{"compound": "F- and NH-terminated amorphous Si₃N₄ (4.3 and 4.3 per nm², respectively)", "system": "surface N atom (bonded to H and 2 Si, and to Al of the adsorbate; 0.8 Å below the adsorbate-free surface's top heavy atom) beside intact adsorbed AlMe2Cl, areal coverage of 0.86 per square nanometer", "method": "r2SCAN ΔSCF on r2SCAN+rVV10 geometries", "remark": "its lab check passed, but had no case like this; one small patch, and a learned potential made the glass; the surface is metastable, as it has a lower form", "N 1s core-level binding energy (CLBE, from the surface's pre-adsorption vacuum level, aligned to one measured peak) [eV]": 403.70, "XPS chemical shift of N 1s from the substrate component [eV]": 0.89, "initial-state term of ΔEB(N 1s) relative to the substrate line [eV]": 0.63, "final-state term of ΔEB(N 1s) relative to the substrate peak [eV]": 0.26}